Calculated properties

Cd3PBi (#156) (at 2 GPa) was studied in PBEsol, where its D(E) averaged from about 0.2 eV below to about 0.2 eV above E_F equals 0.313 states/eV per atom.